Relaxed structures from a DFT study of an O vacancy near the interface of orthorhombic HfO2(100) on amorphous Al2O3

They can include metastable forms and reference structures, such as a clean host or a free molecule. Learned potentials proposed many of the starting structures, and made any amorphous part.

A periodic cell (Al54Hf50O180), relaxed in r2SCAN:
284
Lattice="11.2608 0 0 0.0512 11.2991 0 0 0 24.4026" pbc="T T T"
O 7.087 3.939 0.033
O 6.145 1.575 0.078
O 3.636 8.178 0.107
O 7.479 8.697 0.125
O 1.404 3.419 0.151
O 4.674 4.477 0.242
O 8.585 6.105 0.154
O 10.051 10.062 0.363
O 8.948 2.178 0.496
O 11.089 6.46 0.528
O 1.774 10.962 0.558
Hf 6.431 11.06 0.931
Hf 1.909 1.679 1.118
Hf 8.831 4.242 1.129
Hf 4.138 6.388 1.054
Hf 11.055 8.338 1.198
Hf 1.078 5.072 1.41
Hf 3.213 9.717 1.417
Hf 9.854 0.632 1.537
Hf 5.526 3.033 1.456
Hf 7.526 7.203 1.496
O 3.776 1.799 1.819
O 8.154 10.902 1.951
O 10.605 4.022 2.063
O 1.538 8.533 2.054
O 5.908 6.167 2.234
O 5.061 10.215 2.288
O 9.429 7.905 2.4
O 0.438 1.153 2.483
O 7.304 3.407 2.546
O 2.817 5.628 2.517
O 6.064 1.2 2.685
O 3.866 7.973 2.714
O 1.643 3.383 2.756
O 8.348 5.649 2.774
O 10.563 10.227 2.828
O 0.41 6.336 3.132
O 7.085 8.541 3.099
O 2.663 10.87 3.134
O 9.38 1.75 3.221
O 4.889 3.922 3.227
Hf 4.336 0.64 3.684
Hf 8.801 9.623 3.688
Hf 11.119 2.884 3.758
Hf 6.592 5.103 3.843
Hf 2.125 7.4 3.768
Hf 7.538 1.83 4.068
Hf 3.072 4.073 4.103
Hf 9.86 6.335 4.063
Hf 5.323 8.582 4.071
Hf 0.821 10.854 4.086
O 3.172 1.999 4.612
O 0.952 8.81 4.64
O 7.706 11.059 4.615
O 9.962 4.301 4.656
O 5.436 6.568 4.699
O 4.698 10.342 5.042
O 0.154 1.286 5.113
O 2.409 5.813 5.117
O 9.184 8.076 5.065
O 6.911 3.527 5.175
O 5.776 1.288 5.342
O 1.307 3.535 5.376
O 8.062 5.805 5.356
O 3.547 8.082 5.358
O 10.328 10.328 5.397
O 8.794 2.016 5.833
O 4.313 4.271 5.848
O 11.066 6.54 5.821
O 6.588 8.809 5.807
O 2.085 11.043 5.832
Hf 1.945 1.783 6.381
Hf 8.712 4.067 6.394
Hf 4.21 6.333 6.395
Hf 10.965 8.596 6.375
Hf 6.488 10.852 6.355
Hf 9.943 0.608 6.706
Hf 5.476 2.851 6.731
Hf 0.962 5.118 6.712
Hf 7.737 7.384 6.702
Hf 3.248 9.647 6.718
O 6.053 6.215 7.248
O 3.765 1.686 7.281
O 10.534 3.946 7.289
O 1.529 8.528 7.278
O 8.284 10.755 7.287
O 0.472 1.102 7.715
O 2.736 5.63 7.699
O 9.505 7.915 7.739
O 7.25 3.39 7.756
O 5.042 10.158 7.752
O 6.131 1.128 8.001
O 1.612 3.362 8.022
O 8.425 5.634 7.964
O 3.894 7.905 7.971
O 10.622 10.147 7.992
O 9.379 1.73 8.482
O 4.897 3.944 8.485
O 0.392 6.243 8.451
O 7.16 8.462 8.453
O 2.697 10.733 8.493
Hf 4.379 0.562 9.015
Hf 11.071 2.839 9.023
Hf 6.606 5.123 8.994
Hf 2.123 7.347 8.985
Hf 8.831 9.667 9.045
Hf 3.091 3.986 9.347
Hf 9.85 6.354 9.336
Hf 0.832 10.761 9.28
Hf 7.574 1.83 9.405
Hf 5.372 8.531 9.382
O 5.346 6.488 9.812
O 3.179 1.937 9.904
O 0.929 8.746 9.897
O 7.684 11.098 9.947
O 10.019 4.319 9.977
O 2.429 5.711 10.22
O 0.186 1.184 10.282
O 6.958 3.564 10.354
O 9.258 8.081 10.388
O 8.022 5.847 10.518
O 4.723 10.293 10.472
O 3.505 8.025 10.63
O 10.265 10.378 10.591
O 5.71 1.322 10.674
O 1.298 3.453 10.692
O 6.723 8.838 11.005
O 8.834 2.01 11.157
O 4.323 4.218 11.207
O 11.058 6.571 11.18
O 2.089 10.868 11.171
Hf 1.874 1.546 11.491
Hf 8.59 4.139 11.632
Hf 4.082 6.252 11.601
Hf 11.012 8.703 11.621
Hf 6.488 10.81 11.674
Hf 0.795 5.016 11.885
Hf 7.843 7.378 11.939
Hf 9.971 0.601 12.139
Hf 3.381 9.506 12.086
Hf 5.334 2.732 12.174
O 5.883 6.765 12.33
O 10.397 4.068 12.64
O 3.409 1.946 12.716
O 2.36 5.89 12.707
O 8.39 10.623 12.659
O 1.489 8.491 12.756
O 0.407 1.609 12.904
O 7.092 3.387 12.952
O 8.31 5.678 13.079
O 9.64 8.049 13.09
O 11.055 10.3 13.075
O 6.104 0.928 13.17
O 5.19 9.787 13.152
O 3.805 7.681 13.39
O 7.355 8.214 13.812
O 9.398 1.917 13.9
Al 10.934 2.933 13.931
O 1.364 3.852 13.864
Al 5.605 7.742 13.876
O 2.848 10.409 13.868
Al 2.103 7.13 14.015
Al 8.639 9.472 14.046
Al 2.884 2.868 14.143
O 4.411 3.76 14.103
Al 1.18 9.881 14.164
Al 7.9 2.704 14.343
O 0.315 6.328 14.425
Al 7.667 5.7 14.725
Al 10.143 7.321 14.701
Al 6.363 0.341 14.801
O 5.915 6.044 14.784
Al 4.187 9.926 14.983
Al 4.463 5.126 15.176
O 7.742 10.518 15.226
O 2.755 5.789 15.325
O 1.579 8.391 15.259
O 8.084 4.109 15.412
Al 0.974 4.928 15.377
O 9.999 9.016 15.358
O 6.949 1.82 15.476
O 2.307 2.112 15.524
O 5.228 8.489 15.462
O 10.781 3.821 15.575
O 0.753 10.949 15.597
O 8.892 6.576 15.71
O 4.982 0.003 15.776
Al 1.624 0.912 16.489
O 3.208 9.93 16.502
Al 10.955 9.936 16.555
Al 9.357 3.942 16.661
O 4.42 4.846 16.93
Al 2.2 8.619 16.918
Al 8.148 10.265 16.927
Al 6.07 8.108 16.976
Al 7.282 1.984 17.169
O 1.159 5.227 17.198
O 9.028 2.297 17.298
O 7.809 8.59 17.29
O 6.614 6.424 17.409
O 9.747 10.845 17.414
Al 2.914 5.652 17.451
Al 4.315 10.984 17.472
Al 8.526 6.861 17.628
O 7.213 0.29 17.72
O 0.431 1.374 17.736
O 3.101 7.374 17.735
O 2.78 0.684 17.828
O 0.718 9.165 17.781
O 6.401 3.192 17.933
Al 5.903 4.836 17.9
O 5.321 9.404 17.889
O 8.97 5.062 17.971
O 10.285 7.161 18.223
Al 10.034 1.153 18.264
Al 0.213 5.863 18.567
O 4.999 0.245 19.054
Al 1.622 1.118 19.141
O 3.101 5.358 19.277
Al 0.043 8.346 19.276
Al 6.859 0.121 19.443
O 1.216 7.014 19.458
Al 4.984 9.262 19.586
O 1.666 2.881 19.698
O 5.803 4.946 19.662
O 7.948 6.799 19.703
Al 3.057 7.255 19.733
O 10.161 2.164 19.775
O 10.814 4.773 19.78
O 4.977 7.508 19.842
O 3.203 9.211 19.826
O 8.78 0.222 19.909
Al 9.001 5.146 19.942
O 0.506 11.166 19.938
O 9.78 8.893 20.119
Al 3.05 3.891 20.212
O 4.426 2.821 20.297
O 8.067 3.72 20.3
Al 6.269 6.464 20.322
O 6.444 9.984 20.347
O 6.788 1.624 20.363
Al 0.096 3.239 20.404
Al 6.23 3.373 20.431
O 2.703 0.595 20.501
Al 4.386 1.073 20.486
Al 8.568 2.009 20.612
Al 10.212 10.573 20.637
Al 2.051 10.248 20.756
O 0.817 8.942 20.965
Al 8.868 7.686 21.122
O 9.272 5.989 21.564
O 3.026 7.17 21.784
O 2.539 4.284 21.92
O 4.978 0.302 21.991
O 7.724 8.691 22.043
O 0.236 2.768 22.106
O 6.379 6.248 22.06
Al 6.306 10.283 22.094
O 6.172 3.511 22.255
O 8.7 2.071 22.384
O 0.475 6.326 22.428
Al 0.295 8.084 22.391
O 2.778 10.106 22.43
O 10.244 10.572 22.387
O 5.28 8.88 22.534
Al 2.14 5.887 22.628
Al 3.575 8.554 22.779
Al 1.823 2.958 22.894
O 9.848 7.98 22.898
Al 6.561 7.765 23.099
Al 3.731 0.092 23.308
Al 7.226 2.474 23.344
Al 10.022 5.998 23.28
O 2.749 1.584 23.428
Al 10.151 2.478 23.393
Al 6.018 4.968 23.38
Al 8.822 9.57 23.384
O 7.423 10.867 23.367
O 10.001 4.224 23.766
O 0.832 8.92 23.812
Al 0.267 10.667 23.779
O 11.121 1.125 24.206
O 5.897 6.668 24.321
O 2.431 5.852 24.358

A periodic cell (Al54Hf50O180, charge +2), relaxed in r2SCAN:
284
Lattice="11.2608 0 0 0.0512 11.2991 0 0 0 24.4026" pbc="T T T"
O 6.208 1.522 0.087
O 3.636 8.193 0.071
O 1.341 3.494 0.153
O 8.569 6.164 0.174
O 7.421 8.827 0.202
O 4.742 4.507 0.297
O 9.892 10.227 0.317
O 2.818 11.193 0.275
O 9.145 2.227 0.536
O 11.121 6.495 0.609
Hf 2.047 1.781 1.041
Hf 6.676 11.002 0.962
Hf 8.869 4.292 1.127
Hf 4.177 6.388 1.065
Hf 10.947 8.418 1.107
Hf 5.605 3.001 1.472
Hf 1.108 5.129 1.456
Hf 7.536 7.264 1.544
Hf 3.141 9.601 1.476
Hf 9.976 0.696 1.58
O 3.845 1.922 1.831
O 5.036 10.307 1.833
O 1.467 8.516 2.019
O 10.629 4.078 2.09
O 8.265 11.019 2.085
O 5.915 6.327 2.342
O 0.595 1.136 2.374
O 9.441 7.96 2.39
O 7.381 3.407 2.534
O 2.878 5.664 2.529
O 6.117 1.185 2.711
O 1.7 3.412 2.738
O 8.367 5.689 2.777
O 3.87 8.034 2.757
O 10.647 10.228 2.783
O 7.107 8.684 3.088
O 2.696 10.845 3.089
O 4.964 3.964 3.215
O 0.466 6.284 3.214
O 9.488 1.772 3.253
Hf 4.377 0.624 3.661
Hf 8.897 9.643 3.741
Hf 11.194 2.911 3.766
Hf 2.142 7.376 3.816
Hf 6.655 5.07 3.853
Hf 7.609 1.794 4.087
Hf 3.141 4.06 4.108
Hf 9.909 6.293 4.101
Hf 5.411 8.409 4.138
Hf 0.886 10.836 4.099
O 3.232 1.98 4.586
O 10.015 4.285 4.681
O 1.008 8.807 4.664
O 7.798 11.066 4.669
O 5.484 6.476 4.788
O 4.814 10.273 4.877
O 0.221 1.267 5.069
O 2.453 5.792 5.133
O 9.226 8.051 5.066
O 6.949 3.493 5.169
O 5.806 1.251 5.342
O 1.359 3.516 5.371
O 8.104 5.772 5.374
O 3.602 8.03 5.402
O 10.372 10.309 5.377
O 8.839 2.004 5.842
O 11.102 6.527 5.846
O 6.638 8.758 5.824
O 2.169 11.026 5.803
O 4.33 4.223 5.865
Hf 6.507 10.814 6.348
Hf 1.975 1.764 6.385
Hf 8.734 4.036 6.427
Hf 10.978 8.571 6.401
Hf 4.223 6.279 6.464
Hf 9.951 0.577 6.719
Hf 5.499 2.806 6.743
Hf 0.981 5.082 6.736
Hf 7.767 7.337 6.747
Hf 3.242 9.592 6.741
O 3.787 1.657 7.281
O 10.56 3.918 7.295
O 6.078 6.193 7.289
O 1.541 8.497 7.296
O 8.302 10.727 7.294
O 0.491 1.066 7.688
O 2.744 5.586 7.729
O 5.036 10.127 7.704
O 7.267 3.355 7.762
O 9.527 7.882 7.757
O 6.148 1.083 8.003
O 1.629 3.321 8.025
O 8.444 5.596 7.985
O 3.896 7.863 8.007
O 10.634 10.117 7.99
O 9.395 1.697 8.483
O 4.909 3.913 8.489
O 0.404 6.206 8.466
O 7.172 8.44 8.468
O 2.703 10.698 8.492
Hf 4.387 0.525 9.016
Hf 11.087 2.807 9.035
Hf 6.616 5.083 9.02
Hf 2.124 7.31 9.023
Hf 8.841 9.641 9.063
Hf 0.844 10.727 9.289
Hf 7.587 1.791 9.414
Hf 3.106 3.945 9.367
Hf 9.867 6.319 9.364
Hf 5.385 8.482 9.402
O 5.355 6.451 9.834
O 3.187 1.895 9.909
O 0.926 8.716 9.906
O 10.032 4.285 9.986
O 7.693 11.066 9.959
O 2.429 5.672 10.243
O 0.2 1.152 10.269
O 6.967 3.523 10.359
O 9.26 8.052 10.401
O 8.03 5.814 10.533
O 4.726 10.252 10.46
O 3.504 7.985 10.649
O 10.268 10.354 10.599
O 5.713 1.286 10.673
O 1.307 3.417 10.701
O 6.726 8.811 11.02
O 8.842 1.979 11.16
O 4.327 4.185 11.207
O 11.066 6.543 11.192
O 2.086 10.833 11.172
Hf 1.871 1.512 11.5
Hf 8.593 4.105 11.643
Hf 4.081 6.217 11.622
Hf 11.006 8.678 11.633
Hf 6.483 10.782 11.68
Hf 0.8 4.984 11.892
Hf 7.841 7.349 11.951
Hf 3.372 9.475 12.09
Hf 9.957 0.568 12.153
Hf 5.329 2.698 12.174
O 5.878 6.751 12.341
O 10.399 4.044 12.645
O 3.405 1.915 12.721
O 2.359 5.85 12.732
O 8.379 10.598 12.673
O 1.484 8.466 12.76
O 0.391 1.58 12.907
O 7.082 3.365 12.95
O 8.311 5.651 13.086
O 9.63 8.029 13.098
O 11.044 10.272 13.088
O 6.098 0.905 13.174
O 5.181 9.761 13.159
O 3.791 7.658 13.4
O 7.348 8.181 13.839
O 9.374 1.902 13.916
Al 10.917 2.905 13.936
O 1.356 3.81 13.895
Al 5.587 7.739 13.878
O 2.834 10.394 13.868
Al 2.088 7.113 14.018
O 4.404 3.74 14.092
Al 8.615 9.453 14.063
Al 2.885 2.834 14.152
Al 1.169 9.867 14.168
Al 7.872 2.69 14.351
O 0.306 6.311 14.428
Al 7.637 5.697 14.711
Al 10.134 7.304 14.698
Al 6.339 0.334 14.808
O 5.891 6.041 14.783
Al 4.165 9.919 14.983
Al 4.454 5.104 15.161
O 7.718 10.514 15.24
O 2.743 5.767 15.348
O 1.558 8.379 15.261
O 8.024 4.106 15.418
Al 0.948 4.905 15.374
O 9.966 8.997 15.374
O 6.898 1.825 15.49
O 2.356 2.059 15.54
O 5.197 8.486 15.467
O 10.746 3.816 15.575
O 0.733 10.936 15.609
O 8.886 6.545 15.711
O 5.011 11.294 15.785
Al 1.638 0.878 16.495
O 3.171 9.945 16.507
Al 9.315 3.965 16.637
Al 10.914 9.935 16.552
O 4.416 4.811 16.916
Al 2.166 8.624 16.915
Al 8.107 10.269 16.942
Al 6.048 8.102 16.966
Al 7.236 1.989 17.178
O 1.132 5.213 17.194
O 8.984 2.316 17.265
O 7.792 8.581 17.296
Al 2.9 5.644 17.385
O 6.585 6.415 17.384
O 9.715 10.865 17.424
Al 4.294 10.975 17.468
Al 8.491 6.835 17.569
O 7.157 0.294 17.742
O 0.433 1.394 17.723
O 3.076 7.368 17.707
O 0.667 9.147 17.782
O 2.769 0.674 17.879
Al 5.886 4.825 17.89
O 5.323 9.414 17.883
O 6.378 3.164 18.04
O 8.896 5.044 17.975
Al 10.025 1.208 18.178
O 10.235 7.111 18.252
Al 0.211 5.846 18.568
O 4.946 0.173 19.119
Al 1.593 1.136 19.152
O 3.071 5.371 19.227
Al 11.252 8.313 19.259
Al 6.83 0.116 19.472
O 1.187 7.016 19.462
Al 4.934 9.316 19.566
O 10.106 2.136 19.749
O 1.622 2.882 19.714
O 5.736 4.959 19.652
O 7.838 6.763 19.672
Al 3.029 7.258 19.661
O 3.129 9.217 19.721
O 10.768 4.77 19.77
O 8.673 0.236 19.919
Al 8.97 5.159 19.926
O 4.931 7.561 19.855
O 0.468 11.172 19.926
O 9.7 8.92 20.011
Al 2.998 3.93 20.188
O 4.363 2.841 20.273
O 8.037 3.736 20.343
Al 6.168 6.463 20.333
O 6.701 1.613 20.434
Al 0.032 3.232 20.366
Al 6.177 3.384 20.387
O 6.401 9.987 20.427
Al 4.349 1.111 20.487
Al 10.118 10.585 20.513
O 2.657 0.593 20.577
Al 8.52 2.009 20.627
Al 1.978 10.202 20.664
Al 8.746 7.707 20.891
O 0.704 8.956 20.975
O 9.333 6.17 21.538
O 3.042 7.208 21.75
O 2.44 4.411 21.856
O 4.838 0.374 22.094
O 0.14 2.833 22.08
O 6.292 6.272 22.073
O 7.818 8.557 22.097
Al 6.177 10.416 22.121
O 6.096 3.539 22.232
O 2.781 10.026 22.292
O 10.006 10.546 22.253
O 8.668 2.081 22.411
O 0.486 6.478 22.516
Al 0.291 8.219 22.5
Al 2.139 5.984 22.631
Al 3.615 8.543 22.742
O 5.31 8.969 22.653
Al 1.689 3.164 22.858
Al 3.273 0.262 22.978
Al 6.566 7.775 23.119
O 2.71 1.862 23.258
Al 7.13 2.476 23.265
Al 10.018 6.111 23.324
O 7.384 10.876 23.304
Al 10.13 2.56 23.397
Al 6.031 4.976 23.395
O 9.964 8.075 23.353
Al 8.727 9.545 23.376
Al 11.142 10.757 23.554
O 9.99 4.317 23.735
O 0.858 9.301 23.821
O 0.018 1.09 24.133
O 7.139 3.906 24.393
O 2.475 5.871 24.354
O 5.958 6.688 24.368

A periodic cell (Al54Hf50O180, charge +1, net moment 1 μB), relaxed in r2SCAN:
284
Lattice="11.2608 0 0 0.0512 11.2991 0 0 0 24.4026" pbc="T T T"
O 7.091 3.916 0.009
O 6.154 1.535 0.064
O 1.377 3.464 0.133
O 8.566 6.134 0.15
O 3.635 8.2 0.101
O 7.457 8.775 0.165
O 4.696 4.501 0.269
O 10.056 10.094 0.359
O 9.004 2.194 0.534
O 11.077 6.478 0.539
O 1.87 11.012 0.472
Hf 6.564 11.012 0.925
Hf 1.908 1.741 1.103
Hf 8.834 4.254 1.122
Hf 4.146 6.399 1.067
Hf 11.027 8.356 1.2
Hf 5.539 3.001 1.446
Hf 1.077 5.104 1.422
Hf 3.126 9.683 1.427
Hf 9.901 0.659 1.55
Hf 7.526 7.231 1.514
O 3.78 1.797 1.77
O 5.002 10.296 2.02
O 8.204 10.944 1.982
O 10.606 4.047 2.075
O 1.512 8.53 2.07
O 5.899 6.254 2.293
O 9.417 7.919 2.406
O 0.477 1.152 2.474
O 7.311 3.407 2.536
O 2.828 5.648 2.527
O 6.082 1.187 2.688
O 1.656 3.392 2.734
O 3.852 8.015 2.737
O 8.342 5.659 2.769
O 10.589 10.22 2.827
O 0.415 6.338 3.147
O 7.074 8.625 3.08
O 2.661 10.845 3.126
O 9.406 1.758 3.236
O 4.897 3.925 3.202
Hf 4.343 0.615 3.654
Hf 8.837 9.624 3.722
Hf 11.134 2.889 3.763
Hf 6.608 5.074 3.834
Hf 2.131 7.388 3.803
Hf 7.552 1.813 4.074
Hf 3.088 4.061 4.103
Hf 9.866 6.314 4.077
Hf 5.356 8.468 4.11
Hf 0.835 10.847 4.104
O 3.184 1.98 4.58
O 7.739 11.061 4.627
O 9.969 4.293 4.664
O 5.439 6.51 4.742
O 0.971 8.806 4.662
O 4.746 10.292 4.945
O 0.163 1.275 5.109
O 2.412 5.795 5.128
O 9.191 8.06 5.069
O 6.91 3.509 5.172
O 5.775 1.263 5.338
O 1.317 3.521 5.366
O 8.063 5.787 5.357
O 3.561 8.044 5.389
O 10.334 10.312 5.397
O 8.797 2.008 5.839
O 11.071 6.529 5.826
O 6.607 8.776 5.812
O 2.115 11.035 5.825
O 4.304 4.237 5.851
Hf 6.489 10.829 6.344
Hf 1.951 1.773 6.381
Hf 8.71 4.05 6.407
Hf 4.206 6.295 6.437
Hf 10.965 8.58 6.392
Hf 9.939 0.596 6.714
Hf 5.478 2.824 6.735
Hf 0.96 5.097 6.722
Hf 7.746 7.357 6.725
Hf 3.237 9.618 6.727
O 3.766 1.669 7.276
O 10.536 3.929 7.286
O 6.057 6.202 7.266
O 1.528 8.513 7.289
O 8.282 10.739 7.285
O 0.478 1.083 7.709
O 2.729 5.605 7.716
O 5.031 10.142 7.719
O 7.25 3.373 7.761
O 9.509 7.897 7.75
O 6.131 1.106 7.999
O 1.611 3.343 8.019
O 8.427 5.615 7.97
O 3.888 7.883 7.99
O 10.62 10.133 7.995
O 9.38 1.713 8.483
O 4.894 3.931 8.48
O 0.39 6.227 8.454
O 7.16 8.451 8.457
O 2.696 10.711 8.493
Hf 4.375 0.543 9.012
Hf 11.072 2.824 9.029
Hf 6.604 5.103 9.006
Hf 2.117 7.332 9.005
Hf 8.829 9.656 9.054
Hf 9.853 6.34 9.349
Hf 0.832 10.75 9.286
Hf 7.573 1.813 9.408
Hf 3.091 3.969 9.354
Hf 5.374 8.508 9.389
O 5.346 6.471 9.82
O 3.176 1.918 9.899
O 0.925 8.736 9.902
O 7.685 11.086 9.949
O 10.018 4.305 9.976
O 2.422 5.695 10.233
O 0.186 1.173 10.282
O 6.952 3.546 10.361
O 9.257 8.071 10.396
O 8.021 5.835 10.522
O 4.723 10.274 10.46
O 3.502 8.007 10.638
O 10.264 10.37 10.595
O 5.707 1.305 10.67
O 1.3 3.439 10.694
O 6.726 8.829 11.007
O 8.834 2 11.155
O 4.322 4.207 11.199
O 11.06 6.562 11.183
O 2.086 10.857 11.169
Hf 1.873 1.535 11.496
Hf 8.591 4.128 11.637
Hf 4.082 6.238 11.611
Hf 11.009 8.698 11.628
Hf 6.486 10.801 11.675
Hf 0.801 5.009 11.886
Hf 7.846 7.371 11.944
Hf 9.965 0.595 12.144
Hf 3.375 9.496 12.083
Hf 5.34 2.725 12.164
O 5.883 6.765 12.332
O 10.4 4.065 12.636
O 3.413 1.945 12.708
O 2.362 5.88 12.719
O 8.386 10.616 12.662
O 1.488 8.487 12.757
O 0.4 1.604 12.906
O 7.091 3.384 12.948
O 8.313 5.675 13.078
O 9.643 8.048 13.103
O 5.187 9.78 13.146
O 11.051 10.296 13.083
O 6.11 0.925 13.169
O 3.8 7.678 13.395
O 7.357 8.207 13.822
O 9.387 1.924 13.905
Al 10.927 2.933 13.93
O 1.364 3.84 13.876
Al 5.6 7.748 13.871
O 2.846 10.411 13.862
Al 2.099 7.13 14.018
Al 2.896 2.871 14.135
O 4.416 3.773 14.085
Al 8.638 9.472 14.053
Al 1.18 9.884 14.164
Al 7.889 2.714 14.349
O 0.319 6.331 14.426
Al 7.66 5.724 14.717
Al 10.152 7.327 14.712
Al 6.369 0.349 14.803
O 5.91 6.059 14.784
Al 4.189 9.931 14.971
Al 4.467 5.129 15.169
O 7.752 10.533 15.233
O 2.755 5.787 15.337
O 1.57 8.395 15.26
O 8.05 4.129 15.406
Al 0.971 4.928 15.375
O 9.994 9.024 15.376
O 6.931 1.835 15.487
O 2.365 2.095 15.52
O 5.228 8.5 15.455
O 10.766 3.841 15.566
O 0.758 10.955 15.602
O 8.901 6.572 15.716
O 4.989 0.001 15.772
Al 1.668 0.901 16.476
O 3.203 9.94 16.491
Al 9.335 3.996 16.634
Al 10.961 9.943 16.561
O 4.433 4.847 16.924
Al 2.198 8.625 16.915
Al 8.165 10.285 16.933
Al 6.083 8.121 16.957
Al 7.275 2.003 17.177
O 9.026 2.338 17.245
O 1.153 5.22 17.197
O 7.821 8.608 17.293
Al 2.914 5.65 17.426
O 6.616 6.444 17.402
O 9.767 10.882 17.43
Al 4.325 10.979 17.457
Al 8.52 6.872 17.628
O 7.247 0.311 17.744
O 0.48 1.421 17.709
O 3.09 7.373 17.73
O 2.796 0.674 17.84
O 0.713 9.161 17.788
Al 5.911 4.853 17.896
O 5.322 9.402 17.874
O 6.404 3.199 17.98
O 8.929 5.071 17.975
Al 10.08 1.232 18.148
O 10.279 7.148 18.232
Al 0.213 5.85 18.57
O 5.012 0.236 19.033
Al 1.641 1.125 19.141
O 3.095 5.359 19.258
Al 11.295 8.331 19.277
Al 6.869 0.104 19.461
O 1.206 7 19.468
Al 4.961 9.263 19.561
O 10.122 2.105 19.736
O 1.644 2.872 19.717
O 5.806 4.973 19.658
O 7.929 6.813 19.712
Al 3.046 7.248 19.708
O 10.785 4.746 19.759
O 3.182 9.211 19.79
Al 8.98 5.145 19.938
O 4.954 7.519 19.855
O 0.52 11.174 19.931
O 8.689 0.172 20.053
O 9.776 8.897 20.117
Al 3.025 3.904 20.204
O 4.407 2.842 20.267
O 8.066 3.701 20.307
Al 6.253 6.485 20.333
O 6.405 9.966 20.35
Al 4.421 1.099 20.443
O 6.732 1.623 20.376
Al 0.047 3.206 20.374
Al 6.218 3.388 20.391
O 2.732 0.592 20.515
Al 8.535 1.974 20.625
Al 10.203 10.585 20.625
Al 2.03 10.24 20.705
O 0.809 8.939 20.959
Al 8.853 7.695 21.106
O 9.27 6.006 21.559
O 3.027 7.18 21.783
O 2.506 4.317 21.905
O 4.97 0.324 21.991
O 0.178 2.776 22.086
O 6.353 6.281 22.077
O 7.721 8.694 22.057
Al 6.316 10.296 22.081
O 6.127 3.54 22.23
O 8.665 2.077 22.401
O 0.468 6.351 22.445
Al 0.29 8.107 22.401
O 2.757 10.088 22.391
O 10.271 10.577 22.379
Al 2.133 5.912 22.633
O 5.281 8.939 22.612
Al 3.577 8.55 22.769
Al 1.754 3.017 22.866
O 9.847 8.002 22.923
Al 3.579 0.175 23.103
Al 6.56 7.79 23.124
Al 7.154 2.476 23.289
Al 10.011 6.017 23.278
O 7.448 10.886 23.331
O 2.716 1.662 23.374
Al 10.12 2.49 23.402
Al 6.02 4.984 23.384
Al 8.843 9.592 23.362
O 9.987 4.245 23.762
O 0.841 8.947 23.826
Al 0.266 10.689 23.759
O 11.148 1.141 24.199
O 2.438 5.878 24.365
O 5.917 6.69 24.351
